Compound  System  Functional  Remark  Result
gas-phase ligand exchange Mo(CH2CHCH2)Cp(CO)2 + SiCl4 → MoCpCl(CO)2 + SiCl3CH2CHCH2  -  PW6B95-D3(BJ)//ωB97X-D3(BJ)  not checked against measurements  heat of reaction ΔH at 298 K 89.6 kJ/mol
Ir(CH2CHCH2)(CO)2 + SiH4 → IrH(CH2CHCH2)(SiH3)(CO)2 (gas phase, oxidative addition)  -  CCSD(T)//ωB97X-D3(BJ)  the same calculation in ωB97M-V missed its lab check on transition metals' reaction enthalpies  heat of reaction ΔH at 298 K -75.2 kJ/mol
MoCl4 + Cl2 → MoCl6 (gas phase, oxidative addition)  -  CCSD(T)//ωB97X-D3(BJ)  the same calculation in ωB97M-V missed its lab check on transition metals' reaction enthalpies  heat of reaction ΔH at 298 K -55.4 kJ/mol
the gas-phase reaction CoCp(CO)2 + SiH(OSiH3)3 → CoH(CO)2 + Si(OSiH3)3(cyclo[CHCHCHCHCH])  second reactant: a molecular model of a hydride; surface modeled: silica  r²SCAN-D4//ωB97X-D3(BJ)  not checked against measurements  heat of reaction ΔH at 298 K 222.7 kJ/mol
gas-phase protolysis Ru(MeCp)2 + HCOOH → Ru(HCOO)(MeCp) + MeCpH  MeCpH: 1-methylcyclopentadiene  ωB97M-V//ωB97X-D3(BJ)  this method missed its lab check on transition metals' reaction enthalpies  heat of reaction ΔH at 298 K 193.3 kJ/mol; ΔG of reaction at 100 °C and 1 bar 176.5 kJ/mol; ΔG of reaction at 200 °C and 1 bar 172.3 kJ/mol; ΔG of reaction at 300 °C and 1 bar 168.3 kJ/mol; ΔG of reaction at 400 °C and 1 bar 164.3 kJ/mol
gas-phase ligand-exchange reaction GaF3 + SiCl4 → GaClF2 + SiCl3F  -  ωB97M-V//ωB97X-D3(BJ)  not checked against measurements  heat of reaction ΔH at 298 K -86.5 kJ/mol; ΔG of reaction at 100 °C and 1 bar -94.1 kJ/mol; ΔG of reaction at 200 °C and 1 bar -96.1 kJ/mol; ΔG of reaction at 300 °C and 1 bar -98.0 kJ/mol; ΔG of reaction at 400 °C and 1 bar -100.0 kJ/mol
gas-phase reaction MoO2(acac)2 + SiH3NHSiH3 → MoO2(N(SiH3)2)(acac) + Hacac  second reactant: a molecular model of an imide bridge; surface modeled: silicon nitride; Hacac: acetylacetone (enol), acac: acetylacetonate  ωB97M-V//ωB97X-D3(BJ)  not checked against measurements  heat of reaction ΔH at 298 K 51.1 kJ/mol; ΔG of reaction at 100 °C and 1 bar 46.2 kJ/mol; ΔG of reaction at 200 °C and 1 bar 44.4 kJ/mol; ΔG of reaction at 300 °C and 1 bar 42.6 kJ/mol; ΔG of reaction at 400 °C and 1 bar 40.7 kJ/mol
gas-phase protolysis of Rh(hfac)(CO)2 by HCl to RhCl(CO)2 + H(hfac)  Hhfac: hexafluoroacetylacetone (enol), hfac: hexafluoroacetylacetonate  PW6B95-D3(BJ)//ωB97X-D3(BJ)  the same calculation in ωB97M-V missed its lab check on transition metals' reaction enthalpies  heat of reaction ΔH at 298 K 81.8 kJ/mol
the gas-phase oxidative addition CuCp + SiH2Cl2 → Cu(SiH2Cl)CpCl  -  r²SCAN-D4//ωB97X-D3(BJ)  the same calculation in ωB97M-V missed its lab check on transition metals' reaction enthalpies; a species has a lower, rearranged form; the bond is only partly broken in the product  heat of reaction ΔH at 298 K -103.0 kJ/mol
TaBr5 + Al(N(CH3)2)3 → Ta(N(CH3)2)Br4 + Al(N(CH3)2)2Br (ligand exchange, gas phase)  -  r²SCAN-D4//ωB97X-D3(BJ)  not checked against measurements  heat of reaction ΔH at 298 K -77.8 kJ/mol
the gas-phase ligand exchange HfH3Cl + AlH3 → HfH4 + AlH2Cl  -  CCSD(T)//ωB97X-D3(BJ)  not checked against measurements  heat of reaction ΔH at 298 K 64.4 kJ/mol
protolytic ligand exchange Ti(N(CH3)2)4 + H2O2 → Ti(N(CH3)2)3(OOH) + HN(CH3)2 in the gas phase  -  PW6B95-D3(BJ)//ωB97X-D3(BJ)  the same calculation in ωB97M-V missed its lab check on transition metals' reaction enthalpies  heat of reaction ΔH at 298 K -70.4 kJ/mol
the gas-phase ligand exchange Sb(N(CH3)2)3 + Si2H6 → SbH(N(CH3)2)2 + CH3N(CH3)SiH2SiH3  -  ωB97M-V//ωB97X-D3(BJ)  not checked against measurements  heat of reaction ΔH at 298 K -26.5 kJ/mol; ΔG of reaction at 100 °C and 1 bar -38.7 kJ/mol; ΔG of reaction at 200 °C and 1 bar -41.7 kJ/mol; ΔG of reaction at 300 °C and 1 bar -44.6 kJ/mol; ΔG of reaction at 400 °C and 1 bar -47.5 kJ/mol
gas-phase oxidative addition RhCp + HBr → RhHCpBr  -  CCSD(T)//ωB97X-D3(BJ)  the same calculation in ωB97M-V missed its lab check on transition metals' reaction enthalpies  heat of reaction ΔH at 298 K -232.2 kJ/mol
gas-phase ligand-exchange reaction Ta(CH3)3Cl2 + AlCl3 → Ta(CH3)2Cl3 + Al(CH3)Cl2  -  PBE0-D3(BJ)//ωB97X-D3(BJ)  not checked against measurements  heat of reaction ΔH at 298 K -18.9 kJ/mol
protonolysis reaction ScCl3(g) + HBr(g) → ScBrCl2(g) + HCl(g)  -  CCSD(T)//ωB97X-D3(BJ)  the same calculation in ωB97M-V missed its lab check on transition metals' reaction enthalpies  heat of reaction ΔH at 298 K -2.5 kJ/mol